cubic BaZrO₃ (Pm3̄m), +2.4% biaxial strain in the (110) plane, other dimensions held; rigid-ion Morse (force field); min. optical phonon freq. at Γ (imag. as negative): 116.7 cm-1
purple plague (AuAl₂), +0.8% uniaxial strain along [001]; DFT (PBEsol); min. optical phonon freq. at Γ (imag. as negative): 228.7 cm-1
Ag₂Cu₃PdSn₂ (Pm); MACE-MPA-0 (machine-learned potential); min. optical phonon freq. at Γ (imag. as negative): 51.07 cm-1
Ge₃Si (P3m1), +5.4% shear strain between [1-100] and [0001]; DFT (PBE); min. optical phonon freq. at Γ (imag. as negative): 62.25 cm-1